## alpha-arsenic(III) selenide, Ta at an interstitial site
r2SCAN+rVV10 with HSE06 band edges results
remark: a lower state may be missing; a charge may not be stable; a further charge may be stable
most positive stable charge state: 4 e
lowest value of q among the stable charge states: -2 e

## low-density a-InGaZnO4 model with ρ = 5.24 g·cm⁻³, In atom (neighbours O at 2.05, 2.08, 2.19, 2.19 and 2.20 Å; nearest metal Zn at 3.03 Å; 4.69 Å from the defect) at an O vacancy (charge +1; the missing O was bonded to 2 Ga and 1 Zn; nearest metals Ga at 1.8 Å, Zn at 2.1 Å, Ga at 2.5 Å, In at 3.4 Å and In at 3.7 Å)
DFT (r2SCAN) results
remark: a learned potential made the glass; this form is never the stable one in HSE06
atomic s spin population ρs in the PAW sphere: 0.001 electrons
p contribution to the atom's net spin in its projector augmented-wave (PAW) sphere: 0.000 electrons
nd↑ − nd↓ in the atom's PAW sphere: 0.001 electrons

## gaseous SnBr2I, name: dibromoiodotin
ωB97M-V//ωB97X-D3(BJ) results
remark: not checked against measurements
vertical ionization potential: 8.80 eV
adiabatic ionization energy: 8.07 eV
adiabatic electron affinity: 3.97 eV

## bixbyite indium sesquioxide, Cu substituting for In, S6-symmetric In site, charge +2, no free-carrier scattering, 1e20 defects/cm³, 300 K, relaxation-time approximation
r2SCAN + T-matrix and Boltzmann transport results
remark: this method missed its lab check on dopants that give free carriers; the defect's scattering is probably a little low; sensitive to a small gap between the defect's levels
ν at 50% cumulative κL: 1.5 THz
mean free path below which phonons carry 50% of the heat: 130 nm

## gaseous InHEt2, name: diethylhydridoindium
ωB97X-D3(BJ) results
zero-point vibrational energy: 3.675 eV

## gas-phase dissociative electron attachment e⁻ + MoO2Cl2(OMe2) → MoO2Cl(OMe2)⁻ (as loosely held pieces) + Cl
PBE0-D3(BJ)//ωB97X-D3(BJ) results
remark: not checked against measurements; a ground state's spin is unsure
thermodynamic threshold energy at 0 K: 1.89 eV

## pristine Cu(111), C atom (bonded to 3 H and N; one of 2 alike) of intact adsorbed Me2NNH2, coverage 1.14 per nm²
r2SCAN ΔSCF on r2SCAN+rVV10 geometries results
remark: its lab check passed, but had no case like this; the hole is probably overscreened in this small cell
C 1s binding energy (referenced to the Fermi level, calibrated to one measured line): 286.36 eV

## zinc-blende AlAs (space group F-43m), P on Al's site
DD-RSH-CAM results
shortest P–As separation, defect charge -1: 2.39 Å
P displacement from the ideal lattice site, charge state -1: 1.15 Å

## disilicon dinitride oxide (space group Cmc2_1, No. 36), Be substituting for Si, in the growth that favours it most, with chemical potentials relative to the elements of -2.09 eV for Be and -1.6 eV for Si
r2SCAN with HSE06 band edges + a polaron self-interaction correction results
remark: not checked against measurements
charge-state -1 formation energy (EF at the VB maximum): 6.29 eV

## amorphous Si-O-C network in which 9% of the atoms are C and none are H (model stoichiometry Si42C10O64), one NH3 molecule, at one cell's lowest site, centred 2.29 Å from the nearest atom of the undisturbed glass, closest contact N to Si 1.96 Å, at rest
r2SCAN+rVV10 results
remark: the glass is a bond-switching model; for the intact gas, which may also react with the glass
highest harmonic normal-mode frequency of the gas species with the glass network fixed: 3530 cm^-1
2nd largest harmonic wavenumber of the guest species with the host immobilized: 3520 cm^-1
3rd highest guest harmonic frequency in the frozen-host approximation: 3420 cm^-1
rigid-host harmonic frequency ω of guest mode 4 (in descending order of frequency): 1620 cm^-1
rigid-host harmonic frequency ω of guest mode 5 (in descending order of frequency): 1620 cm^-1
rigid-host harmonic frequency ω of guest mode 6 (in descending order of frequency): 1330 cm^-1

## gas-phase ion-pair formation e⁻ + GaH2Et → GaHEt⁺ + H⁻ + e⁻
r2SCAN-D4//ωB97X-D3(BJ) results
remark: not checked against measurements
thermodynamic threshold energy at 0 K: 9.05 eV

## In-Ga-Zn oxide (amorphous, 2:2:1 metal atomic ratio), O atom (bonded to 2 In, 1 Ga and 1 Zn at 1.88 to 2.36 Å), defect-free, quenched sample 2
DFT (r2SCAN) results
remark: such values missed their lab check; a learned potential made the glass
¹⁷O C_Q: -2.53 MHz
η (EFG): 0.87

## wurtzite GaN with 12.5% Zn on the cation sublattice compensated by V_N on 4.17% of N sites, stress-free, one quasi-random Ga42Zn6N46 cell, uniform polarization reversal through the layered hexagonal structure
DFT (LDA) results
remark: not checked against measurements
switching barrier Eb: 408.8 meV per formula unit
total energy change on polarization reversal with the dopant configuration frozen: 17.7 meV per formula unit

## HF-induced splitting of Si(OSiH3)F2-OSiH3 (SiO2 model cluster) at its Si–O bond under aqueous conditions, 4 further explicit waters, etchant at 1 mol/L, associative path
PBE0-D3(BJ)/SMD//B3LYP-D4 results
remark: this method missed its lab check
activation free energy at 25 °C (largest rise from the reactants or any earlier minimum): 53.1 kJ/mol
lg(k/s⁻¹) per bond from Eyring theory at 25 °C and c(etchant) = 1 mol/L: 3.5

## L12 Cu3Au (space group Pm-3m)
RPBE results
remark: not checked against measurements
dimensionless electron–phonon coupling λel-ph: 0.157
transport e-ph coupling strength λtr: 0.158
logarithmically averaged phonon energy ħω_log: 12.9 meV
experiment: electron–phonon coupling constant = 0.13 (ordered, 4.2 K, ordered (annealed) alloy, point-contact lambda derived from spectra, point-contact spectroscopy)

## zinc telluride (space group F-43m, No. 216), bromine on a tellurium site at a coherent twin boundary (CTB) on (111), a rotation twin, charge +1
HSE06 on r2SCAN geometries results
remark: not checked against measurements
dopant segregation energy at the site closest to the fault plane, taken from the side of the polar fault with the lower dopant energy, negative values meaning segregation is favored: -0.008 eV

## monoclinic ZrO2 (space group P21/c), vacancy of O next to a vacancy of O, charge -1, spin 1/2, on the O site with 4 Zr at a mean 2.21 Å and the O site with 4 Zr at a mean 2.21 Å, about Ci symmetry, nucleus: Zr with 7 O at 2.05 to 2.28 Å, 4.07 Å from the atom with the most spin, mean of 2 alike
PBEsol on HSE06 geometries results
remark: hardly checked against measurements for such a metal; much of the isotropic part may be the PAW potential's error; the isotropic part is numerically unsure by about 3 MHz; the orbital term is left out, and may be large; the isotropic part lacks core polarization
⁹¹Zr isotropic hyperfine coupling constant: -2.59 MHz

## gaseous IrHCl⁺, triplet, cation of: chlorohydridoiridium
ωB97X-D3(BJ) results
zero-point vibrational energy: 0.218 eV

## dried amorphous SiO2 surface exposing strained Si sites (free OH density 1.4 nm⁻²), reaction [C6H5N]H* + MoCl5 → [C6H5N]MoCl4* + HCl at a full inhibitor layer of aniline (bound by aniline → C6H6N* + H*; 1.4 per nm²), less one molecule per cell,, 1.45 nm² cell, gas at 10 Pa
transition-state theory on optB88-vdW//r2SCAN+rVV10 results
remark: not checked against measurements; one patch of a glass that a learned potential made; the slab has a lower form; with estimated vibrations
log10 of the rate constant from the adsorbed state in s⁻¹ at 400 °C: -0.6

## gas-phase reaction IrCp(CO)(PH3) → IrCp(CO) + PH3
a collision-limit estimate on ωB97M(2)//PBE0-D3(BJ) results
remark: not checked against measurements; a ground state's spin is unsure
log₁₀ of the upper-bound high-pressure-limit rate coefficient in s⁻¹ at 200 °C: -10.3
log₁₀ of the upper-bound high-pressure-limit rate coefficient in s⁻¹ at 300 °C: -5.3
log₁₀ of the upper-bound high-pressure-limit rate coefficient in s⁻¹ at 400 °C: -1.8

## aluminum (110) surface, bare before adsorption, with 2.2 × 10¹⁴ H atoms/cm² adsorbed, 0.90 nm² cell
r2SCAN+rVV10 results
pre-modification mean Bader charge of surface Al that becomes bonded to 1 added H: -0.07 e
avg. Bader partial charge, surface Al carrying 1 added H, after modification: 0.82 e
initial mean bond distance to back-bonded Al neighbors, intact bonds, for surface Al that takes up 1 added H: 2.789 Å
dbb(Al–Al), mean over intact back bonds, after modification, surface Al bonded to 1 added H: 2.846 Å

## gaseous Rh(iPr-amd), name: (N,N'-diisopropylacetamidinato)rhodium
ωB97M-V without VV10//ωB97X-D3(BJ) results
remark: not checked against measurements; a ground state's spin is unsure; spin-contaminated
mean electronic polarisability at zero frequency: 22.6 Å3

## bare Si(100), with buckled dimers (p(2×2)), Cl atom (bonded to Si of the surface) of reacted SiH2Cl2 (split into ClH2Si (on Si) and Cl (on Si)), coverage 0.85 per nm²
PBEsol ΔSCF on r2SCAN+rVV10 geometries results
remark: its lab check passed, but had no case like this; other products may be lower
chlorine 2p3/2 ionisation energy referred to the adsorbate-free surface's vacuum level after calibration against a single measured line: 203.99 eV

## transition state of the gas-phase ligand exchange TiCpCl3 + Al(CH3)3 → Ti(CH3)CpCl2 + Al(CH3)2Cl, singlet path, step 1 of 2
ωB97X-D3(BJ) results
Al-Cl bond distance (bond that forms during the reaction): 2.33 Å
Al-Cl Mayer bond order (bond formed by the reaction): 0.47

## amorphous In-Ga-Zn oxide (In:Ga:Zn = 5:1:6), In atom (bonded to 6 O; 3.06 Å from the defect) at interstitial H (charge -1; as a hydroxyl; nearest metals Zn at 2.3 Å, Zn at 2.4 Å, In at 2.7 Å, In at 2.7 Å and In at 3.1 Å)
LAK on r2SCAN geometries results
remark: such values missed their lab check, which had only other elements; a learned potential made the glass; metals trap two of the electrons, and in HSE06 such forms are almost never as stable as charge +1; includes a lasting rearrangement of the glass
¹¹⁵In C_Q: -198 MHz

## amorphous In-Ga oxide (In:Ga = 1:1), In atom (bonded to 6 O; 3.53 Å from the defect) at interstitial H (charge +1; as a hydroxyl; nearest metals Ga at 2.4 Å, In at 2.7 Å, Ga at 2.8 Å, In at 2.9 Å and In at 3.1 Å)
LAK on r2SCAN geometries results
remark: such values missed their lab check, which had only other elements; a learned potential made the glass; includes a lasting rearrangement of the glass
¹¹⁵In C_Q: -206 MHz

## phosphosilicate glass with one P to eight Si (modelled as Si32P4O74), one HCl molecule, at one cell's lowest site, centred 3.06 Å from the nearest atom of the undisturbed glass, closest contact H to O 1.86 Å, at rest
r2SCAN+rVV10 results
remark: the glass is a bond-switching model; for the intact gas, which may also react with the glass
overall charge on the molecule by Bader partitioning: 0.00 e
bond length of the molecule: 1.296 Å
maximum displacement magnitude among the glass matrix atoms: 0.07 Å
glass-network distortion energy ΔE_dist: 0.04 eV

## germanium (space group Fd-3m, No. 227), under a constant hydrostatic tension of 2 GPa, in tension along [100], other stresses relaxed, stress and strain counted from the hydrostatic state
DFT (r2SCAN) results
volume strain εV in tension at ε = 30%: 19.8 %
volume strain εV in tension at ε = 32.5%: 19.5 %

## gas-phase protolysis Rh(acac)(cod) + N2H4 → Rh(NH2NH)(cod) + Hacac, Hacac: acetylacetone (enol), acac: acetylacetonate, cod: 1,5-cyclooctadiene
PW6B95-D3(BJ)//ωB97X-D3(BJ) results
remark: the same calculation in ωB97M-V missed its lab check on transition metals' reaction enthalpies
ΔHr(T = 298 K): 98.0 kJ/mol

## LaF3(0001), ligand transfer F* + SiHCl(CH3)2 → Cl* + SiHF(CH3)2, which hands Cl to a top La atom (originally bonded to 9 F), 1.33 nm² cell
rev-vdW-DF2//r2SCAN+rVV10 results
remark: r2SCAN+rVV10 missed its lab check on barriers
intrinsic barrier from the adsorbed state: 0.61 eV
transition-state energy vs. reactants at infinite separation: 0.13 eV
Ea,rev (from the adsorbed products): 0.21 eV

## hafnium zirconate (space group Pc, No. 7), Ge substituting for Hf, an ordered alloy, in its lowest form at each charge
hybrid DFT (HSE06) results
remark: not checked against measurements
formation energy relative to the unstrained crystal at -1.5% hydrostatic volume strain, defect charge 0: -29 meV
formation energy relative to the unstrained crystal at +1.5% hydrostatic volume strain, defect charge 0: 9 meV
formation energy at -2% (001) biaxial strain relative to the unstrained crystal, q = 0: -70 meV
formation energy at +2% (001) biaxial strain relative to the unstrained crystal, q = 0: -122 meV
formation energy change ΔE_form of the defect in charge state 0 (uniaxial stress ∥ [100], -1% strain): 48 meV
formation energy change ΔE_form of the defect in charge state 0 (uniaxial stress ∥ [100], +1% strain): -68 meV

## amorphous Si3N4 surface with 4.3 NH2 nm⁻² and 4.3 NH nm⁻², bis(2,4-dimethylpentadienyl)ruthenium adsorbed, 1.16 nm² cell, gas at 10 Pa
transition-state theory on ωB97M-V//r2SCAN+rVV10 results
remark: not checked against measurements; one patch of a glass that a learned potential made; the slab has a lower form
log10 of the equilibrium fractional coverage of the molecular (non-dissociated) precursor state at 250 °C, ignoring its reactions: -4.8